Cs2Hg2SnCl4 (space group I4/mmm, tetragonal) by r2SCAN+rVV10 → partial DOS of Hg 5d states at E_F per eV and Hg atom 0.004, partial DOS of Sn 5s states at E_F per eV and Sn atom 0.072, partial DOS of Sn 5p states at E_F per eV and Sn atom 0.13, partial DOS of Cl 3p states at E_F per eV and Cl atom 0.019
YMg4Pd2 (space group P42/mnm, tetragonal) by r2SCAN meta-GGA → bare plasma frequency ω_pl 4.66 eV, √⟨v_F²⟩ 5.87 ×10⁵ m/s, product of electrical resistivity ρ and carrier mean free path λ 14.3 ×10⁻¹⁶ Ω m², minimum unscreened plasma frequency 4.21 eV, largest principal value of ω_p 5.45 eV, ρλ product along the best axis 11.0 ×10⁻¹⁶ Ω m²
V3Rh2Pt (space group P4/mmm, tetragonal) by r2SCAN meta-GGA → net magnetic moment μ 0.00 μ_B/atom
Sc8GaAl2 (space group Immm, orthorhombic) by r2SCAN meta-GGA → Bader partial charge averaged over Sc sites 0.99 e, Bader partial charge averaged over Ga sites -2.54 e, Bader partial charge averaged over Al sites -2.70 e
Hf2NbSn (space group P4/mmm, tetragonal) by r2SCAN meta-GGA → color coordinate L* 77, a* -1, CIELAB yellow-blue coordinate b* 1, C* value in CIELAB color space 1
SrPd2Ga3 (space group Cmcm, orthorhombic) by r2SCAN meta-GGA (remark: metallic, and in good metals electrons carry most of the heat) → B/G ratio 3.40, longitudinal elastic wave velocity (v_l) 4.02 km/s, shear-wave speed c_s 1.85 km/s, average elastic wave velocity v_m 2.08 km/s, Debye temp. 231 K, lower limit of lattice thermal conductivity 0.60 W/(m·K)
RbCuScBr6 (space group P1) by HSE06 hybrid DFT → max abs(m) in Cu atomic spheres 0.57 μB
BaSrS2 (space group R-3m, rhombohedral) by HSE06 hybrid DFT → theoretical band gap 3.20 eV
C2H3CuN4S (space group P21/c, monoclinic) by r2SCAN+rVV10 → Bader partial charge averaged over Cu sites 0.65 e, Bader partial charge averaged over C sites 0.55 e, Bader partial charge averaged over N sites -0.46 e, Bader partial charge averaged over H sites 0.08 e, Bader partial charge averaged over S sites -0.14 e
LiCdPdF6 (space group P42nm, tetragonal) by r2SCAN meta-GGA → shortest Pd–F distance 1.94 Å, shortest Li–F distance 2.00 Å, shortest Cd–F distance 2.15 Å
RbAgHfF6 (space group P-31c) by r2SCAN meta-GGA → shortest Hf–F distance 2.01 Å, shortest Ag–F distance 2.47 Å, shortest Rb–F distance 2.83 Å
Ba2Zn3In (space group Fmmm, orthorhombic) by r2SCAN meta-GGA → ΔH_f -0.29 eV atom⁻¹
LaYIn3 (space group Cmcm, orthorhombic) by r2SCAN meta-GGA → Bader partial charge averaged over La sites 1.27 e, Bader partial charge averaged over Y sites 1.43 e, Bader partial charge averaged over In sites -0.90 e
Zr2TiIn3 (space group Cmmm, orthorhombic) by r2SCAN meta-GGA → bare plasma frequency ω_pl 3.39 eV, √⟨v_F²⟩ 4.14 ×10⁵ m/s, product of electrical resistivity ρ and carrier mean free path λ 19.3 ×10⁻¹⁶ Ω m², minimum unscreened plasma frequency 2.57 eV, largest principal value of ω_p 4.06 eV, ρλ product along the best axis 13.4 ×10⁻¹⁶ Ω m²
Zr10RhSnSb4 (space group I422, tetragonal) by r2SCAN meta-GGA → N(E_F) including spin-orbit coupling 0.71 per eV per atom
EuPdH3 (space group Pm-3m, cubic) by r2SCAN meta-GGA → Bader partial charge averaged over Eu sites 1.43 e, Bader partial charge averaged over Pd sites -0.34 e, Bader partial charge averaged over H sites -0.37 e
NaTlTeCl6 (space group P-31c) by r2SCAN+rVV10 shifted to the HSE06 gap → refractive index at 589 nm (E ⊥ c) 2.17, c-axis refractive index at 589 nm 2.19
ZnGaCr4Se8 (space group F-43m, cubic) by r2SCAN meta-GGA → number of electrons in occupied 3d states per Zn atom 10, centre of gravity of the occupied Zn 3d states with respect to the Fermi energy -7.89 eV, number of electrons in occupied 4s states per Ga atom 1.1, centre of gravity of the occupied Ga 4s states with respect to the Fermi energy -7.98 eV, number of electrons in occupied 4p states per Ga atom 1.6, number of electrons in occupied 3d states per Cr atom 4.7
LaPdZn3 (space group Cmcm, orthorhombic) by r2SCAN meta-GGA → second-order elastic constant C11 120 GPa, second-order elastic constant C12 65.2 GPa, second-order elastic constant C13 68.7 GPa, second-order elastic constant C22 106 GPa, second-order elastic constant C23 84.0 GPa, second-order elastic constant C33 88.9 GPa
MnRuSi (space group Pnma) by r2SCAN meta-GGA → max. atomic-sphere spin moment m_s 3.78 μB, total energy of the lowest non-AM ordering minus that of the lowest AM ordering -56 meV per magnetic atom
Ca2MnP2 (space group Ibam, orthorhombic) by r2SCAN shifted to the HSE06 gap → a-axis refractive index at 589 nm 3.51, index of refraction for b-polarized light (589 nm) 3.28, c-axis refractive index at 589 nm 3.62
Ti6SnSb (space group Amm2) by r2SCAN meta-GGA → partial DOS of Ti 3d states at E_F per eV and Ti atom 0.66, partial DOS of Sn 5s states at E_F per eV and Sn atom 0.005, partial DOS of Sn 5p states at E_F per eV and Sn atom 0.091, partial DOS of Sb 5s states at E_F per eV and Sb atom 0.005, partial DOS of Sb 5p states at E_F per eV and Sb atom 0.060
Sr2AlZrO6 (space group Fm-3m) by r2SCAN meta-GGA → ΔH_f -3.20 eV atom⁻¹
rock salt lanthanum phosphide (space group Fm-3m, cubic) by r2SCAN+rVV10 → number of electrons in occupied 5d states per La atom 1.9, number of electrons in occupied 4f states per La atom 0.2, centre of gravity of the occupied La 4f states with respect to the Fermi energy -1.13 eV, number of electrons in occupied 3p states per P atom 4.0, centre of gravity of the occupied P 3p states with respect to the Fermi energy -1.49 eV
NaBiPo2 (space group R-3m) by r2SCAN+rVV10 → E_above_hull 0.0 meV per atom, cohesive energy 2.62 eV atom⁻¹, mass density 7.80 g/cm^3, formation enthalpy with spin-orbit coupling -0.372 eV atom⁻¹
Ag4Te2SeS5 (space group Amm2, orthorhombic) by r2SCAN+rVV10 → absorption cross section per unit volume of a small sphere in water from 400 to 700 nm 12 μm²/μm³, absorption cross section per unit volume of a small sphere in water from 700 to 1350 nm 4.0 μm²/μm³
SrLa2Te4 (space group I-42d, tetragonal) by r2SCAN+rVV10 → Bader partial charge averaged over Sr sites 1.46 e, Bader partial charge averaged over La sites 1.72 e, Bader partial charge averaged over Te sites -1.23 e
NiRh6Ga5 (space group Immm, orthorhombic) by r2SCAN meta-GGA → g(E_F) 0.26 per eV per atom
Cr2Rh3Pt3 (space group Pmmm, orthorhombic) by r2SCAN meta-GGA → Cr-site V_zz -0.28 ×10²¹ V/m², EFG asymmetry parameter η at the Cr site 0.95, unsigned quadrupole coupling constant (QCC) of Cr 1.00 MHz, highest pure quadrupole resonance frequency of chromium 0.572 MHz
La2CoPtGe4 (space group Amm2, orthorhombic) by r2SCAN meta-GGA → incompressibility 96 GPa
Na2BeSiSe4 (space group I-4, tetragonal) by r2SCAN meta-GGA → m_e* (DOS) 0.49 m₀, N_c at room temperature 8.5e+18 cm^-3, energy distance from the lowest conduction band to the next 0.28 eV, hole effective mass 0.68 m₀, m_h* (DOS) 0.69 m₀, N_v at room temperature 1.4e+19 cm^-3
Ca3LaTl4 (space group R-3m) by r2SCAN meta-GGA → number of electrons in occupied 6p states per Tl atom 2.5, centre of gravity of the occupied Tl 6p states with respect to the Fermi energy -1.53 eV